## Hg2Be2STe3 [Pmm2], (001) in-plane biaxial strain of -3%
evGW0@r2SCAN results
calculated smallest direct gap: 0.977 eV